Crystal	Space group	System	Method	Remark	Specific surface energy [J m-2]
Cu$_{4}$B$_{4}$TeSe$_{7}$	P2, monoclinic	(201) slab	DFT (r2SCAN)	-	0.36
Ca$_{3}$(AsO$_{4}$)$_{2}$	P2$_{1}$/c, monoclinic	(120) slab	DFT (r2SCAN)	perhaps lowered by a distortion	0.69
BP$_{3}$O$_{6}$N$_{2}$	P1, triclinic	($\bar{1}$11) slab	DFT (r2SCAN)	-	1.10
Sn$_{8}$Si$_{4}$TeSe$_{5}$S$_{10}$	P1, triclinic	(10$\bar{1}$) slab	DFT (r2SCAN)	-	0.09
Li$_{6}$Cd$_{5}$SnSb$_{4}$	I$\bar{4}$, tetragonal	(132) slab	DFT (r2SCAN)	-	0.47
Li$_{2}$Mg$_{12}$ScAlO$_{16}$	R$\bar{3}$m, rhombohedral	(10$\bar{1}$4) slab	DFT (r2SCAN)	-	1.06
Ba$_{2}$Si$_{3}$O$_{6}$(TeO$_{3}$)$_{2}$	P2$_{1}$3, cubic	(110) slab	DFT (r2SCAN)	-	0.73
MgIn2SnN4	Pmn21	(120) surface	DFT (r2SCAN)	-	1.58
Gd$_{2}$Ir$_{3}$Zn	R$\bar{3}$m, rhombohedral	(11$\bar{2}$3) slab	DFT (r2SCAN)	-	1.68
C15 ErPt$_{2}$	-	(110) slab	DFT (r2SCAN)	-	1.54
LiNb$_{6}$Ir	Pm$\bar{3}$, cubic	(211) slab	DFT (r2SCAN)	-	2.34
PdPt4S5	Cccm	(101) surface	DFT (r2SCAN)	-	1.08
K$_{2}$HgCdSb$_{2}$	P$\bar{6}$m2, hexagonal	(0001) slab	r2SCAN+rVV10	-	0.41
ZnSb$_{2}$	P2$_{1}$/c, monoclinic	(110) slab	DFT (r2SCAN)	-	0.33
TmGeO	P$\bar{3}$m1, trigonal	(01$\bar{1}$3) slab	DFT (r2SCAN)	may be polar	1.16
CaCu$_{2}$SnGeTe$_{4}$	R3m, rhombohedral	(10$\bar{1}$7) slab	r2SCAN+rVV10	-	0.34
α-NF$_{3}$	-	(110) slab	r2SCAN+rVV10	-	0.09
ReB$_{3}$	P6$_{3}$/mmc, hexagonal	(10$\bar{1}$1) slab	DFT (r2SCAN)	-	1.52
Na$_{2}$Ca$_{2}$N	R$\bar{3}$m, rhombohedral	(0001) slab	DFT (r2SCAN)	-	0.26
Sc$_{3}$CuAl$_{7}$Ge	Pmmm, orthorhombic	(001) slab	DFT (r2SCAN)	-	1.40
MoN	Pm$\bar{3}$m, cubic	(100) slab	DFT (r2SCAN)	-	1.79
Ra2TiSnO6	Fm-3m	(111) surface	DFT (r2SCAN)	-	1.72
CdSi$_{7}$P$_{2}$	I$\bar{4}$m2, tetragonal	(001) slab	DFT (r2SCAN)	-	0.82
CsHgGaTe$_{3}$	C2/c, monoclinic	(001) slab	DFT (r2SCAN)	-	0.15